DFT results

1. cyclic adsorbate cyclo[C(CHCH2)CHCHCHCHCH] on a Ru(0001) slab: rev-vdW-DF2 (remark: this method missed its lab check) adsorption energy (negative if bound) -3.76 eV, formation energy (against CH4(g) and H2(g)) 5.15 eV
2. hexafluorobutadiene adsorbed on bare Ni(111), molecular adsorption, coverage 1.20 nm⁻²: vdW-DF2 (remark: the same calculation in r2SCAN+rVV10 missed its lab check) adsorption energy (negative if bound) -0.70 eV
3. SiMe3(OH) adsorbed on bare α-Al2O3(0001), molecular adsorption, coverage 0.73 nm⁻²: ωB97M-V//r2SCAN+rVV10 (remark: not checked against measurements; at best metastable, as a reacted form is lower in r2SCAN+rVV10) adsorption energy (negative if bound) -1.92 eV
4. Ta(NMe2)5 adsorbed on dried amorphous SiO2, with strained, exposed Si and 1.4 free OH per nm², molecular adsorption, coverage 0.69 nm⁻²: rev-vdW-DF2//r2SCAN+rVV10 (remark: the same calculation in r2SCAN+rVV10 missed its lab check; one small patch, and a learned potential made the glass; the surface is metastable, as it has a lower form; at best metastable, as a reacted form is lower in r2SCAN+rVV10) adsorption energy (negative if bound) -1.42 eV
5. CF4 adsorbed on β-Si3N4(0001) with 6.0 NH2 and 6.0 NH per nm², coverage 0.67 per nm², intact: r2SCAN+rVV10 (remark: not checked against measurements) adsorption energy (negative if bound) -0.22 eV
6. CoCp2 adsorbed on bare TiN(100), molecular adsorption, coverage 0.86 nm⁻²: r2SCAN+rVV10 (remark: this method missed its lab check) adsorption energy (negative if bound) -0.96 eV
7. Si2H6/C49-TiSi2(021) (Si-terminated, a < c < b): RPBE//rev-vdW-DF2 (remark: the same calculation in rev-vdW-DF2 missed its lab check) adsorption energy (negative if bound) 0.39 eV, formation energy (against SiH4(g) and H2(g)) 0.51 eV
8. H2S on the fully Si–H terminated Si(110) surface, molecular adsorption, coverage 0.80 nm⁻²: HSE06-D3//r2SCAN+rVV10 (remark: not checked against measurements) adsorption energy (negative if bound) -0.19 eV
9. HCOOH on 4H-SiC(0001) terminated by one H atom per surface Si atom, molecular adsorption, coverage 1.02 nm⁻²: HSE06-D3//r2SCAN+rVV10 (remark: not checked against measurements) adsorption energy (negative if bound) -0.21 eV
10. EtOH adsorbed on chlorinated rutile TiO2(110), with 2.6 terminal Cl and 2.6 bridging Cl per nm², molecular adsorption, coverage 0.87 nm⁻²: rev-vdW-DF2//r2SCAN+rVV10 (remark: not checked against measurements; depends on the slab's thickness) adsorption energy (negative if bound) -1.42 eV
11. CH3C(CH2)CH3–MoSi2(110) adsorption system (tetragonal substrate, molybdenum/silicon surface termination): RPBE//rev-vdW-DF2 (remark: the same calculation in rev-vdW-DF2 missed its lab check) adsorption energy (negative if bound) 0.16 eV, formation energy (against CH4(g) and H2(g)) 3.83 eV
12. Ni(Me-amd)2 adsorbed on Ni/Si-terminated NiSi(111) precovered with 2.6 Si per nm², 1.54 nm² cell, Me-amd: N,N'-dimethylacetamidinate: RPBE//rev-vdW-DF2 (remark: the same calculation in rev-vdW-DF2 missed its lab check on clean surfaces; the surface itself rearranges) adsorption energy (negative if bound) -1.64 eV, change in adsorption energy from the clean surface (positive if weaker) 0.71 eV
13. adsorbed MoO2 on Mo(321) with preadsorbed Si at 16.2 atoms/nm², simulation cell of 1.11 nm² in the surface plane: optB88-vdW//rev-vdW-DF2 (remark: the same calculation in rev-vdW-DF2 missed its lab check on clean surfaces; the surface itself rearranges) adsorption energy (negative if bound) -6.02 eV, change in adsorption energy from the clean surface (positive if weaker) 1.55 eV
14. tBuOH adsorbed on a free monolayer of MoS2, coverage 0.72 per nm², intact: HSE06-D3//r2SCAN+rVV10 (remark: not checked against measurements) adsorption energy (negative if bound) -0.43 eV
15. chd adsorbed on Si-terminated Mo3Si(110), chd: 1,3-cyclohexadiene: RPBE//rev-vdW-DF2 (remark: the same calculation in rev-vdW-DF2 missed its lab check) adsorption energy (negative if bound) -0.10 eV, formation energy (against CH4(g) and H2(g)) 7.16 eV
16. NH3 on the chlorinated monoclinic HfO2(-111) slab, terminal Cl at 2.3 nm⁻² and bridging Cl at 6.9 nm⁻², molecular adsorption, coverage 0.76 nm⁻²: RPBE-D3//r2SCAN+rVV10 (remark: not checked against measurements) adsorption energy (negative if bound) -0.50 eV
17. Ir(acac)(CO)2 adsorbed on Ir(111) precovered with 11.2 Al per nm², 1.61 nm² cell, acac: acetylacetonate: RPBE//rev-vdW-DF2 (remark: the same calculation in rev-vdW-DF2 missed its lab check on clean surfaces; the surface itself rearranges; a bond is so stretched that an adsorbate may be little more than its pieces; the layer rearranges into a higher form than its reference, and a lower one may exist; it may split as it lands; the search may have missed a lower arrangement of the layer) adsorption energy (negative if bound) -1.91 eV
18. adsorbed SiH4 on the Si-terminated (011) surface of MnP-type RhSi (axis convention b < a < c): optB88-vdW//rev-vdW-DF2 (remark: the same calculation in rev-vdW-DF2 missed its lab check) adsorption energy (negative if bound) -0.37 eV
19. HCl adsorbed on Ge(100)-(2×1), with one OH and one H on each dimer, and every OH on the same side of the row, coverage 0.78 per nm², intact: rev-vdW-DF2//r2SCAN+rVV10 (remark: not checked against measurements; at best metastable, as a reacted form is lower in r2SCAN+rVV10) adsorption energy (negative if bound) -0.39 eV
20. HexSH adsorbed on bare Co(0001), molecular adsorption, coverage 0.68 nm⁻²: rev-vdW-DF2 (remark: the same calculation in r2SCAN+rVV10 missed its lab check; at best metastable, as a reacted form is lower in r2SCAN+rVV10) adsorption energy (negative if bound) -1.60 eV
21. acetone adsorbed on diamond(100)-(2×1), with one H on each dimer atom, molecular adsorption, coverage 0.99 nm⁻²: RPBE-D3//r2SCAN+rVV10 (remark: not checked against measurements) adsorption energy (negative if bound) -0.31 eV
22. C2H2 on Al/Ni-terminated NiAl(110) with 3.2 preadsorbed I atoms/nm², simulation cell of 0.94 nm² in the surface plane: r2SCAN+rVV10//rev-vdW-DF2 (remark: the same calculation in rev-vdW-DF2 missed its lab check on clean surfaces) adsorption energy (negative if bound) -2.58 eV, change in adsorption energy from the clean surface (positive if weaker) -0.12 eV
23. HF adsorbed on Si0.5Ge0.5(100), with OH on each dimer's Si and H on its Ge, on alternate sides of the row, coverage 0.82 per nm², intact: RPA+rSE@PBEsol//r2SCAN+rVV10 (remark: not checked against measurements; one random arrangement of the alloy) adsorption energy (negative if bound) -0.68 eV
24. NH2* on bixbyite Y2O3(111) fluorinated with 3.1 bridging F per nm², molecular adsorption, coverage 0.52 nm⁻²: HSE06-D3//r2SCAN+rVV10 (remark: not checked against measurements) adsorption energy (negative if bound) -0.79 eV
25. CF4 adsorbed on θ-TaN(0001), with a full layer of NH in the places of the next N, coverage 1.12 per nm², intact: vdW-DF2 (remark: not checked against measurements; an idealized termination) adsorption energy (negative if bound) -0.19 eV
26. PH3 adsorbed on GaN(0001), with OH on three in four of the top Ga atoms and H2O on the rest, coverage 0.95 per nm², intact: rev-vdW-DF2//r2SCAN+rVV10 (remark: not checked against measurements; the slab has an unscreened polarization field; the surface is metastable, as it has a lower form) adsorption energy (negative if bound) -0.27 eV
27. adsorbed S atom on the bare (110) surface of RuAl, coverage of 1.00 nm⁻²: rev-vdW-DF2 (remark: the same calculation in r2SCAN+rVV10 missed its lab check) adsorption energy (negative if bound) -5.39 eV
28. CoCp2 adsorbed on amorphous InGaZnO4 with 6.9 OH per nm², molecular adsorption, coverage 0.86 nm⁻²: r2SCAN+rVV10 (remark: not checked against measurements; the gap nearly closes, so it's sensitive to the cell and method; one small patch, and a learned potential made the glass; the surface is metastable, as it has a lower form) adsorption energy (negative if bound) -1.04 eV
29. CH3 adsorbed on CO-precovered Rh(111) with 9.9 CO per nm², simulation cell of 1.01 nm² in the surface plane: optB88-vdW//rev-vdW-DF2 (remark: the same calculation in rev-vdW-DF2 missed its lab check on clean surfaces) adsorption energy (negative if bound) -1.66 eV, change in adsorption energy from the clean surface (positive if weaker) 0.34 eV
30. NH3/monolayer WSe2, freestanding, molecular adsorption, coverage 0.66 nm⁻²: HSE06-D3//r2SCAN+rVV10 (remark: not checked against measurements) adsorption energy (negative if bound) -0.20 eV
31. CF2 on clean W(110), molecular adsorption, coverage 0.88 nm⁻²: rev-vdW-DF2 (remark: the same calculation in r2SCAN+rVV10 missed its lab check; at best metastable, as a reacted form is lower in r2SCAN+rVV10) adsorption energy (negative if bound) -2.50 eV